Calculated properties

compound & case & functional & remark & result \\
\hline
bare Ru(0001) surface & reaction CoCp2 → Co(C5H5)* + C5H5* (CoCp2 = bis(cyclopentadienyl)cobalt) at a full inhibitor layer of butanethiol (bound by BuSH → C4H9S* + ½ H2; 5.7 per nm²), 1.57 nm² surface unit cell, gas-phase pressure of 10 Pa & transition-state theory on r2SCAN+rVV10 & not checked against measurements; from a constrained structure, not a true saddle; the inhibitors move aside, over an unknown barrier; with estimated vibrations & lg(A/s⁻¹) for the forward reaction of the adsorbed reactant, T = 250 °C 11.3; log10 of the surface reaction rate constant relative to the adsorbed state, k in s⁻¹, T = 250 °C -33.3 \\
bare TiN(100) surface & reaction Mo(CO)6 → Mo(CO)5* + CO* at a full inhibitor layer of methanesulfonic acid (bound by MeSO3H → CH3SO3* + ½ H2; 5.6 per nm²), less one molecule per cell,, 1.78 nm² surface unit cell, gas-phase pressure of 10 Pa & transition-state theory on r2SCAN+rVV10 & not checked against measurements; a surface atom is drawn up, over an unknown barrier; from a constrained structure, not a true saddle; its electronic state is in doubt; with estimated vibrations & lg(A/s⁻¹) for the forward reaction of the adsorbed reactant, T = 250 °C 10.6; log10 of the surface reaction rate constant relative to the adsorbed state, k in s⁻¹, T = 250 °C -28.2 \\
amorphous HfO2 with 6.7 OH per nm² & reaction O-H* + HfCpCl3 → O-HfCl3* + CpH (HfCpCl3 = trichloro(cyclopentadienyl)hafnium) at a full inhibitor layer of butanethiol (bound by BuSH + OH* → C4H9S* + H2O; 3.3 per nm²), 1.19 nm² cell, gas at 10 Pa & transition-state theory on r2SCAN+rVV10 & not checked against measurements; an unconfirmed saddle; one patch of a glass that a learned potential made; with estimated vibrations & lg(A/s⁻¹) for the forward reaction of the adsorbed reactant, T = 250 °C 13.1; log10 of the surface reaction rate constant relative to the adsorbed state, k in s⁻¹, T = 250 °C -7.9 \\
bare Mo(110) surface & reaction [C5H14NSi]* + Si(OH)(OtBu)3 → OH* + [C5H14NSi]Si(OtBu)3* (Si(OH)(OtBu)3 = tris(tert-butoxy)(hydroxy)silane) at a full inhibitor layer of (dimethylamino)trimethylsilane (bound by SiMe3(NMe2) → SiC5H14N* + ½ H2; 2.0 per nm²), 1.54 nm² surface unit cell, gas-phase pressure of 10 Pa & transition-state theory on r2SCAN+rVV10 & not checked against measurements; from a constrained structure, not a true saddle; with estimated vibrations & lg(A/s⁻¹) for the forward reaction of the adsorbed reactant, T = 250 °C 12.2; log10 of the surface reaction rate constant relative to the adsorbed state, k in s⁻¹, T = 250 °C -23.2 \\
bare W(110) surface & reaction HfI4 → HfI3* + I* at a full inhibitor layer of bis(dimethylamino)dimethylsilane (bound by SiMe2(NMe2)2 → SiC4H12N* + C2H6N*; 1.3 per nm²), 1.48 nm² surface unit cell, gas-phase pressure of 10 Pa & transition-state theory on r2SCAN+rVV10 & not checked against measurements; from a constrained structure, not a true saddle; the inhibitors move aside, over an unknown barrier; the rate leaves out the wait in a deeper state, so may be far too fast; the top may be a constrained point on the way into the layer; with estimated vibrations & lg(A/s⁻¹) for the forward reaction of the adsorbed reactant, T = 250 °C 12.5; log10 of the surface reaction rate constant relative to the adsorbed state, k in s⁻¹, T = 250 °C 3.1 \\
amorphous SiO2 with 4.1 OH per nm² & reaction O-H* + Ru(tmm)(CO)3 → O-Ru(CO)3(tmm·H)* (Ru(tmm)(CO)3 = tricarbonyl(trimethylenemethane)ruthenium) at a full inhibitor layer of benzoic acid (bound by PhCOOH + OH* → C7H5O2* + H2O; 3.4 per nm²), less one molecule per cell,, 1.45 nm² cell, gas at 10 Pa & transition-state theory on r2SCAN+rVV10 & not checked against measurements; one patch of a glass that a learned potential made; the slab has a lower form; with estimated vibrations & lg(A/s⁻¹) for the forward reaction of the adsorbed reactant, T = 250 °C 11.9; log10 of the surface reaction rate constant relative to the adsorbed state, k in s⁻¹, T = 250 °C -6.3 \\
bare Cu(111) surface & reaction MoO2Cl2 → MoO2Cl* + Cl* at a full inhibitor layer of butylphosphonic acid (bound by BuPO3H2 → PC4H10O3* + ½ H2; 5.4 per nm²), 1.48 nm² surface unit cell, gas-phase pressure of 10 Pa & transition-state theory on r2SCAN+rVV10 & not checked against measurements; an inhibitor lifts off the surface, over an unknown barrier; from a constrained structure, not a true saddle; includes a rearrangement of the surface; the inhibitors move aside, over an unknown barrier; the top may be a constrained point on the way into the layer; with estimated vibrations & lg(A/s⁻¹) for the forward reaction of the adsorbed reactant, T = 400 °C 12.6 \\